Calculations on a Co_B center in c-boron nitride (spin-3/2 center with charge -1 and near-T_d symmetry) with r2SCAN on HSE06 geometries yield a net spin on all the B atoms of 0.12 electrons, a net spin on all the Co atoms of 2.27 electrons and a net spin on all the N atoms of 0.61 electrons.